Computed values

calcium dioxide (Pna2_1, orthorhombic), -1% (001) biaxial strain
functional: DFT-r2SCAN
distance from Ca to its farthest first-shell neighbor: 2.455 Å
strain along the (001) plane normal: 0.950 %